1. (100)-(2×1) Si0.5Ge0.5 with one F on each dimer atom, etch step F2(g) → F (on its neighbour Si and a further Si) + F (on its neighbour Si), with the surface's Si-Si parted (the first reaction of F2 near the Ge-Si dimer bond of (*Si)2(*SiF)GeF), starting geometry around one Ge atom: Ge-F bond of 1.74 Å, Ge-Si bonds of 2.40, 2.41 and 2.46 Å, in a cell of 1.22 nm²: transition-state theory on RPBE//r2SCAN+rVV10 (remark: r2SCAN+rVV10 missed its lab check on barriers; another bond may react more easily; one random arrangement of the alloy; the saddle may be that of another motion) lg(r/s⁻¹) per free surface site at 25 °C, starting from the gas at a pressure of 1 Torr -2.4, lg(r/s⁻¹) per free surface site at 250 °C, starting from the gas at a pressure of 1 Torr 0.1, lg(r/s⁻¹) per free surface site at 600 °C, starting from the gas at a pressure of 1 Torr 1.6
2. (110)-oriented silicon in which every top surface atom carries one H atom, etch step (*Si)(*SiH)2SiH + H2(g) → (*Si)(*SiH)SiH2 + *SiH2 (H2 breaking the Si-Si chain bond), periodic slab with a lateral area of 1.25 nm²: transition-state theory on RPBE//r2SCAN+rVV10 (remark: r2SCAN+rVV10 missed its lab check on barriers) log10 of the rate of passage through the TS in s⁻¹ per free site from the gas-phase reactant at 1 Torr and 25 °C -46.9, log10 of the rate of passage through the TS in s⁻¹ per free site from the gas-phase reactant at 1 Torr and 250 °C -24.9, log10 of the rate of passage through the TS in s⁻¹ per free site from the gas-phase reactant at 1 Torr and 600 °C -13.2
3. stepped 4H-SiC(0001) surface with bilayer steps, H-terminated except at the reaction site, reaction SiF4(g) → SiF3* + F* (dissociative adsorption; SiF3 goes to the C atom and F to the Si atom) at an atom of a step's edge and a top atom bonded to it (bare C and bare Si), 2.62 nm² slab cell: transition-state theory on RPBE//r2SCAN+rVV10 (remark: r2SCAN+rVV10 missed its lab check on barriers) log rate (base 10, s⁻¹ per free site) with the gas at 1 Torr as the initial state, at 1100 °C 0.1, log rate (base 10, s⁻¹ per free site) with the gas at 1 Torr as the initial state, at 1350 °C 0.5, log rate (base 10, s⁻¹ per free site) with the gas at 1 Torr as the initial state, at 1600 °C 0.8
4. α-cristobalite SiO2(101) with single silanols (one OH per surface Si) at 4.9 per nm², reaction O-Hf(OMe)3* + H → O-Hf(OMe)2* + MeOH (ligand's removal by a hydrogen atom; following O-H* + Hf(OMe)4 → O-Hf(OMe)3* + MeOH; the grafted Hf is bonded to one O and one OH of the surface), 1.63 nm² slab cell: transition-state theory on ωB97M-V//r2SCAN+rVV10 (remark: not checked against measurements; the products lie above the transition state) log rate (base 10, s⁻¹ per free site) with the gas at 1 Torr as the initial state, at 100 °C -2.8, log rate (base 10, s⁻¹ per free site) with the gas at 1 Torr as the initial state, at 200 °C -1.2, log rate (base 10, s⁻¹ per free site) with the gas at 1 Torr as the initial state, at 300 °C -0.2, log rate (base 10, s⁻¹ per free site) with the gas at 1 Torr as the initial state, at 400 °C 0.5
5. 2×1-reconstructed Ge(001), otherwise H-terminated, reaction SiH2I2(g) → SiH2I* + I* (dissociative adsorption) at the two atoms of one dimer (bare Ge and bare Ge), 2.56 nm² slab cell: transition-state theory on RPBE//r2SCAN+rVV10 (remark: r2SCAN+rVV10 missed its lab check on barriers) log rate (base 10, s⁻¹ per free site) with the gas at 1 Torr as the initial state, at 300 °C -2.0, log rate (base 10, s⁻¹ per free site) with the gas at 1 Torr as the initial state, at 400 °C -1.6, log rate (base 10, s⁻¹ per free site) with the gas at 1 Torr as the initial state, at 500 °C -1.4
6. HfF4(100), ligand transfer F* + SiHCl(CH3)2 → Cl* + SiHF(CH3)2, which hands Cl to a top Hf atom (originally bonded to 6 F), 1.52 nm² cell: transition-state theory on HSE06-D3(BJ)//r2SCAN+rVV10 (remark: r2SCAN+rVV10 missed its lab check on barriers) lg(r/s⁻¹) per free surface site at 150 °C, starting from the gas at a pressure of 1 Torr 0.3, lg(r/s⁻¹) per free surface site at 250 °C, starting from the gas at a pressure of 1 Torr 0.2, lg(r/s⁻¹) per free surface site at 350 °C, starting from the gas at a pressure of 1 Torr 0.2, base-10 logarithm of the forward rate constant in s⁻¹ at 150 °C, with the adsorbed state as the initial state 2.2, base-10 logarithm of the forward rate constant in s⁻¹ at 250 °C, with the adsorbed state as the initial state 4.1, base-10 logarithm of the forward rate constant in s⁻¹ at 350 °C, with the adsorbed state as the initial state 5.4
7. β-phase Si3N4 (0001) surface functionalized with fluorine at 6.0 atoms/nm² and NH at 6.0 groups/nm², etch step (*N)2(*NH)SiF + HCl(g) → (*N)2SiClF···*NH2 (HCl adding across the Si-N back bond (to *NH)), periodic slab with a lateral area of 1.50 nm²: transition-state theory on HSE06-D3(BJ)//r2SCAN+rVV10 with a CCSD(T) cluster correction (remark: r2SCAN+rVV10 missed its lab check on barriers) log10 of the rate of passage through the TS in s⁻¹ per free site from the gas-phase reactant at 1 Torr and 25 °C -20.5, log10 of the rate of passage through the TS in s⁻¹ per free site from the gas-phase reactant at 1 Torr and 250 °C -10.8, log10 of the rate of passage through the TS in s⁻¹ per free site from the gas-phase reactant at 1 Torr and 600 °C -5.6, log10 of the forward rate constant (s⁻¹) at 25 °C, starting from the adsorbed reactant -15.2, log10 of the forward rate constant (s⁻¹) at 250 °C, starting from the adsorbed reactant -4.0